Computed values

Formula, Case, Theory, Remark, Result
"La/V co-substituted Pca2₁ HfO₂ (La on 6.25% of cation sites, V on 6.25% of cation sites)", "fully relaxed, one Hf₂₈La₂V₂O₆₄ SQS, lowest unconstrained polarization switching pathway found for 32 f.u.", r2SCAN+rVV10, not checked against measurements; the path passes a structure below both polar states, barrier height for polarization switching 5.8 meV per formula unit
wurtzite ZnS with Cd on 33.3% of the cation sites, "stress-free, one quasi-random Zn32Cd16S48 cell, lowest unconstrained path found for polarization reversal in 48 formula units", LDA, not checked against measurements, barrier height for polarization switching 83.1 meV per formula unit
polar orthorhombic (Pca21) ZrO2 with In on 6.25% of the cation sites and compensating vacancies on 1.56% of the O sites, "(111) film at +2% biaxial strain, one quasi-random Zr30In2O63 cell, lowest unconstrained path found for polarization reversal in 32 formula units", GGA-PBEsol, not checked against measurements; its saddle is one of uniform reversal, barrier height for polarization switching 14.2 meV per formula unit
polar o-ZrO₂ co-doped with cation-site Sc (3.12%) and anion-site Cl (1.56%), "fully relaxed, one Zr₃₁ScO₆₃Cl SQS, lowest unconstrained polarization switching pathway found for 32 f.u.", GGA-PBEsol, not checked against measurements; the saddle is unconfirmed, barrier height for polarization switching 41.2 meV per formula unit
"Al/Nb co-substituted Pca2₁ HfO₂ (Al on 6.25% of cation sites, Nb on 6.25% of cation sites)", "(001) film, in-plane biaxial strain -2%, a single quasi-random Hf₂₈Al₂Nb₂O₆₄ configuration, best (lowest) unconstrained path found for reversing P in 32 f.u.", GGA-PBEsol, not checked against measurements; the path passes a structure below both polar states, barrier height for polarization switching 30.4 meV per formula unit
polar orthorhombic (Pca21) ZrO2 with Mg on 6.25% of the cation sites and W on 6.25% of the cation sites, "stress-free, one quasi-random Zr28Mg2W2O64 cell, uniform polarization reversal through the tetragonal structure", r²SCAN, not checked against measurements, "barrier height for polarization switching 29.6 meV per formula unit; ΔE between final and initial polarization states, E_final − E_initial, with dopants kept on their original sites -1.8 meV per formula unit; spontaneous polarisation along c, taken as half the switched charge 49.8 μC/cm2"
Be-Ge co-doped wurtzite GaN with 25% Be and 25% Ge on the cation sites, "fully relaxed, one Ga₂₄Be₁₂Ge₁₂N₄₈ SQS, lowest unconstrained polarization switching pathway found for 48 f.u.", GGA-PBEsol, not checked against measurements, barrier height for polarization switching 97.4 meV per formula unit
w-Zn₀.₆₇Mg₀.₃₃O with 2.08% S on the anion sublattice, "zero stress, single Zn₃₂Mg₁₆O₄₇S SQS, homogeneous polarization switching via the nonpolar h-BN-like phase", LDA, not checked against measurements, "barrier height for polarization switching 67.9 meV per formula unit; ΔE between final and initial polarization states, E_final − E_initial, with dopants kept on their original sites 8.5 meV per formula unit; spontaneous polarisation along c, taken as half the switched charge 83.5 μC/cm2"
"polar orthorhombic (Pca21) ZrO2 with Mg on 3.12% of the cation sites, compensating vacancies on 1.56% of the O sites and uncompensated vacancies on 1.56% of the O sites", "stress-free, one quasi-random Zr31MgO62 cell, lowest unconstrained path found for polarization reversal in 32 formula units", r²SCAN, not checked against measurements; may be too high; a path that begins at a vacancy wasn't tried, barrier height for polarization switching 34.9 meV per formula unit
polar orthorhombic ZrO₂ with Sn substituting for 6.25% of the cations, "(111) film, in-plane biaxial strain 0%, a single quasi-random Zr₃₀Sn₂O₆₄ configuration, best (lowest) unconstrained path found for reversing P in 32 f.u.", HSE06 on r2SCAN+rVV10 geometries, not checked against measurements, barrier height for polarization switching 32.0 meV per formula unit
"Al/V co-substituted Pca2₁ HfO₂ (Al on 6.25% of cation sites, V on 6.25% of cation sites)", "σ = 0, Hf₂₈Al₂V₂O₆₄ SQS (one configuration), homogeneous P reversal through P4_2/nmc", GGA-PBEsol, not checked against measurements; the tetragonal structure is distorted, "barrier height for polarization switching 29.1 meV per formula unit; ΔE between final and initial polarization states, E_final − E_initial, with dopants kept on their original sites 11.6 meV per formula unit; spontaneous polarisation along c, taken as half the switched charge 36.2 μC/cm2"
"calcium-doped Hf₀.₂₅Zr₀.₇₅O₂ in the polar Pca2_1 phase, Ca on 6.25% of cation sites with compensating V_O on 3.12% of O sites", "zero stress, one Zr₂₃Hf₇Ca₂O₆₂ SQS supercell, coherent switching, oxygen moving across the cation planes, Pbcm pathway", r²SCAN, not checked against measurements, "barrier height for polarization switching 142.8 meV per formula unit; ΔE between final and initial polarization states, E_final − E_initial, with dopants kept on their original sites 0.5 meV per formula unit; spontaneous polarisation along c, taken as half the switched charge 64.7 μC/cm2"
"lanthanum-doped ZrO₂ in the polar Pca2_1 phase, La on 6.25% of cation sites with compensating V_O on 1.56% of O sites", "(001) film with εxx = εyy = 0% in the film plane, one Zr₃₀La₂O₆₃ SQS supercell, all polar units switched together via the tetragonal phase", r²SCAN, not checked against measurements, "barrier height for polarization switching 42.7 meV per formula unit; ΔE between final and initial polarization states, E_final − E_initial, with dopants kept on their original sites 37.7 meV per formula unit; spontaneous polarisation along c, taken as half the switched charge 43.2 μC/cm2"
polar orthorhombic (Pca21) ZrO2 with Al on 6.25% of the cation sites and H on 3.12% of the anion sites, "stress-free, one quasi-random Zr30Al2O62H2 cell, lowest unconstrained path found for polarization reversal in 32 formula units", HSE06 on r2SCAN+rVV10 geometries, not checked against measurements, barrier height for polarization switching 31.2 meV per formula unit
wurtzite GaN with Sr on 12.5% of the cation sites and Ge on 12.5% of the cation sites, "stress-free, one quasi-random Ga36Sr6Ge6N48 cell, lowest unconstrained path found for polarization reversal in 48 formula units", r²SCAN, not checked against measurements, barrier height for polarization switching 89.2 meV per formula unit
orthorhombic Pca2₁ Hf₀.₅Zr₀.₅O₂, "-1% biaxially strained (011) film, disorder represented by a single Hf₁₆Zr₁₆O₆₄ SQS, concerted polarization flip, polar and spacer layers exchanging roles", r²SCAN, not checked against measurements, "barrier height for polarization switching 58.6 meV per formula unit; spontaneous polarisation along c, taken as half the switched charge 54.1 μC/cm2"
Ga-Y co-doped wurtzite AlN with 16.7% Ga and 16.7% Y on the cation sites, "fully relaxed, one Al₃₂Ga₈Y₈N₄₈ SQS, lowest unconstrained polarization switching pathway found for 48 f.u.", HSE06 on r2SCAN+rVV10 geometries, not checked against measurements, barrier height for polarization switching 65.6 meV per formula unit
"Ca/W co-substituted Pca2₁ ZrO₂ (Ca on 3.12% of cation sites, W on 3.12% of cation sites)", "σ = 0, Zr₃₀CaWO₆₄ SQS (one configuration), homogeneous P reversal through P4_2/nmc", r²SCAN, not checked against measurements, "barrier height for polarization switching 33.0 meV per formula unit; ΔE between final and initial polarization states, E_final − E_initial, with dopants kept on their original sites -3.8 meV per formula unit; spontaneous polarisation along c, taken as half the switched charge 50.2 μC/cm2"
wurtzite ZnO with 8.33% Na on the cation sublattice compensated by V_O on 4.17% of O sites, "zero stress, single Zn₄₄Na₄O₄₆ SQS, homogeneous polarization switching via the nonpolar h-BN-like phase", r²SCAN, not checked against measurements, "barrier height for polarization switching 90.3 meV per formula unit; ΔE between final and initial polarization states, E_final − E_initial, with dopants kept on their original sites -4.3 meV per formula unit; spontaneous polarisation along c, taken as half the switched charge 78.6 μC/cm2"
polar orthorhombic (space group No. 29) ZrO₂ co-substituted with La (3.12% of cation sites) and Sc (3.12% of cation sites) plus compensating O-site vacancies (1.56% of O sites), "zero stress, single Zr₃₀LaScO₆₃ SQS cell, homogeneous polarization switching with polar and spacer layers interchanged", LDA, not checked against measurements, "barrier height for polarization switching 35.6 meV per formula unit; ΔE between final and initial polarization states, E_final − E_initial, with dopants kept on their original sites 18.7 meV per formula unit; spontaneous polarisation along c, taken as half the switched charge 50.6 μC/cm2"
polar orthorhombic Hf₀.₂₅Zr₀.₇₅O₂ with Si substituting for 6.25% of the cations, "zero stress, one Zr₂₃Hf₇Si₂O₆₄ SQS supercell, coherent switching, oxygen moving across the cation planes, Pbcm pathway", GGA-PBEsol, not checked against measurements; a more distorted form of the stress-free polar phase is lower, "barrier height for polarization switching 170.2 meV per formula unit; ΔE between final and initial polarization states, E_final − E_initial, with dopants kept on their original sites -0.6 meV per formula unit; spontaneous polarisation along c, taken as half the switched charge 80.8 μC/cm2"
polar orthorhombic (Pca21) HfO2 with Y on 12.5% of the cation sites and Mo on 6.25% of the cation sites, "stress-free, one quasi-random Hf26Y4Mo2O64 cell, uniform polarization reversal with oxygen crossing the cation planes, through Pbcm", GGA-PBEsol, not checked against measurements, "barrier height for polarization switching 180.2 meV per formula unit; ΔE between final and initial polarization states, E_final − E_initial, with dopants kept on their original sites 2.7 meV per formula unit; spontaneous polarisation along c, taken as half the switched charge 71.4 μC/cm2"
polar orthorhombic (Pca21) Hf0.5Zr0.5O2 with Sr on 3.12% of the cation sites and compensating vacancies on 1.56% of the O sites, "(111) film at -1% biaxial strain, one quasi-random Zr16Hf15SrO63 cell, uniform polarization reversal through the tetragonal structure", r2SCAN+rVV10, not checked against measurements, "barrier height for polarization switching 62.2 meV per formula unit; ΔE between final and initial polarization states, E_final − E_initial, with dopants kept on their original sites 36.5 meV per formula unit; spontaneous polarisation along c, taken as half the switched charge 50.7 μC/cm2; Ps along the film normal 29.9 μC/cm2"
polar orthorhombic (Pca21) ZrO2 with Zn on 6.25% of the cation sites and W on 6.25% of the cation sites, "stress-free, one quasi-random Zr28Zn2W2O64 cell, uniform polarization reversal through the tetragonal structure", LDA, not checked against measurements, "barrier height for polarization switching 27.0 meV per formula unit; ΔE between final and initial polarization states, E_final − E_initial, with dopants kept on their original sites -2.7 meV per formula unit; spontaneous polarisation along c, taken as half the switched charge 55.2 μC/cm2"
polar orthorhombic (Pca21) HfO2 with Sr on 3.12% of the cation sites and Mo on 3.12% of the cation sites, "stress-free, one quasi-random Hf30SrMoO64 cell, lowest unconstrained path found for polarization reversal in 32 formula units", GGA-PBEsol, not checked against measurements, barrier height for polarization switching 37.0 meV per formula unit
polar orthorhombic (Pca21) Hf0.5Zr0.5O2 with C on 1.56% of the anion sites and compensating vacancies on 1.56% of the O sites, "stress-free, one quasi-random Hf16Zr16CO62 cell, uniform polarization reversal through the tetragonal structure", HSE06 on r2SCAN+rVV10 geometries, not checked against measurements, barrier height for polarization switching 33.6 meV per formula unit
polar orthorhombic Hf₀.₅Zr₀.₅O₂ with Ce substituting for 12.5% of the cations, "(001) film with εxx = εyy = 0% in the film plane, one Hf₁₄Zr₁₄Ce₄O₆₄ SQS supercell, all polar units switched together via the tetragonal phase", GGA-PBEsol, not checked against measurements, "barrier height for polarization switching 38.3 meV per formula unit; ΔE between final and initial polarization states, E_final − E_initial, with dopants kept on their original sites 3.5 meV per formula unit; spontaneous polarisation along c, taken as half the switched charge 48.3 μC/cm2"
"erbium-doped ZrO₂ in the polar Pca2_1 phase, Er on 6.25% of cation sites with compensating V_O on 1.56% of O sites", "(001) film, in-plane biaxial strain 0%, a single quasi-random Zr₃₀Er₂O₆₃ configuration, best (lowest) unconstrained path found for reversing P in 32 f.u.", HSE06 on r2SCAN+rVV10 geometries, not checked against measurements, barrier height for polarization switching 28.1 meV per formula unit
Mg-W co-doped wurtzite AlN with 6.25% Mg and 2.08% W on the cation sites, "fully relaxed, one Al₄₄Mg₃WN₄₈ SQS, lowest unconstrained polarization switching pathway found for 48 f.u.", GGA-PBEsol, not checked against measurements, barrier height for polarization switching 75.1 meV per formula unit
wurtzite AlN with Zr on 6.25% of the cation sites and compensating vacancies on 2.08% of the cation sites, "(0001) film at -1% biaxial strain, one quasi-random Al44Zr3N48 cell, uniform polarization reversal through the layered hexagonal structure", HSE06 on r2SCAN+rVV10 geometries, not checked against measurements, barrier height for polarization switching 394.0 meV per formula unit
wurtzite ZnO with Sc on 8.33% of the cation sites and compensating vacancies on 4.17% of the cation sites, "stress-free, one quasi-random Zn42Sc4O48 cell, lowest unconstrained path found for polarization reversal in 48 formula units", HSE06 on r2SCAN+rVV10 geometries, not checked against measurements, barrier height for polarization switching 34.6 meV per formula unit
polar orthorhombic (Pca21) ZrO2 with uncompensated vacancies on 1.56% of the O sites, "(111) film at 0% biaxial strain, Zr32O63 cell, uniform polarization reversal through the tetragonal structure", HSE06 on r2SCAN+rVV10 geometries, not checked against measurements, barrier height for polarization switching 39.3 meV per formula unit